First-principles data

Q: What does LDA give for Ta₂CrC₂ (space group R3̄m) (nonmagnetic calculation)?
A: The average DOS within approximately ±0.4 eV of the Fermi level is 0.847 states/eV per atom.

Q: What does vdW-DF-cx give for MnFe₂ (space group C2/m) (ε_[100] = -2.25%, uniaxial) (remark: doubtful)?
A: The average DOS within approximately ±0.4 eV of the Fermi level is 1.260 states/eV per atom and the highest spin magnetic moment among all atomic sites is 1.285 μB.

Q: What does GGA-PBE give for a two-dimensional (2D) nanosheet of cupric oxide (in the unit cell of SnO)?
A: The average DOS within approximately ±0.4 eV of the Fermi level is 0.440 states/eV per atom and the max. Γ phonon freq. (computed cell) is 555.8 cm-1.

Q: What does GGA-PBEsol give for ordered ReW₀.₅Mo₀.₅O₆ (space group P4mm)?
A: The average DOS within approximately ±0.4 eV of the Fermi level is 0.158 states/eV per atom.

Q: What does GGA-PBEsol give for Hf₂ZrNbSe₈ (space group P4̄m2) (remark: doubtful)?
A: The average DOS within approximately ±0.4 eV of the Fermi level is 0.362 states/eV per atom.

Q: What does GGA-PBE give for CoNiO2 (space group P2/m) (+1.6% biaxial strain in the (100) plane) (remark: doubtful)?
A: The average DOS within approximately ±0.4 eV of the Fermi level is 0.854 states/eV per atom.

Task: estimate the LDA result for HfTaN (space group Pm) (ordered Pm structure with 50% unlike-atom pairs).
Answer: average DOS within approximately ±0.4 eV of the Fermi level 0.378 states/eV per atom

Task: estimate the PBE+D3(BJ) result for ordered VW₀.₅Mo₀.₅S₄ (space group P6̄m2) (+2% axial strain along [11̄00] at fixed cross-section).
Answer: average DOS within approximately ±0.4 eV of the Fermi level 0.287 states/eV per atom, spin polarization ratio near the Fermi energy -22.19 %, highest spin magnetic moment among all atomic sites 0.638 μB, E(ε) − E(0) 4.356 meV per atom and axial stress under uniaxial loading (tensile positive) 4.045 GPa